At the PBEsol level, Zn$_{2}$Cd$_{3}$Se$_{2}$Te$_{3}$ in R3m shows a volume of 29 Å³/atom.